DFT results

compound & space group & functional & remark & elastic stiffness c13 [GPa] & elastic stiffness c33 [GPa] & elastic stiffness c44 [GPa] & maximum site-projected spin moment [Bohr magnetons] & Poisson's ratio (Voigt–Reuss–Hill average) & longitudinal sound speed in the polycrystalline material [km/s] \\
\hline
CrCo5 & P-62m & GGA-PBEsol & doubtful & 126.2 & 511.9 & 128.3 & 1.178 & 0.258 & 6.798 \\